First-principles data

formula; space group; case; method; remark; result; measured
In; I4/mmm, no. 139; -; PBEsol; -; "density of electronic states g(E) within roughly 0.2 eV on either side of the Fermi level 0.448 states/eV per atom; avg. Fermi velocity v_F 15.11 10⁵ m/s; single-crystal elastic constant C11 53.15 GPa; single-crystal elastic constant C12 38.86 GPa; single-crystal elastic constant C13 42.41 GPa; single-crystal elastic constant C33 49.09 GPa"; C11 = 45.35 GPa (bct, single crystal, 300 K), C12 = 40.06 GPa (tetragonal, single crystal, 300 K, adiabatic), C13 = 41.2 GPa (tetragonal, single crystal), C33 = 44.4 GPa (single crystal, 293 K)
Mg₄GeSiO₈; P3m1, no. 156; -; PW91; doubtful: it includes the strain energy of another functional's geometry; heat of formation -2.54 eV atom⁻¹; -
InAlO₃; R32, no. 155; at the lattice parameters of GaAlO₃; PBE; -; calculated E_g 3.50 eV; -
InGaSeTe; Amm2; -; MACE-MPA-0 (machine-learned potential); -; "highest Γ-point phonon frequency of the simulation cell 241.8 1/cm; E − E(Fmmm ordering) -0.784 meV atom⁻¹"; -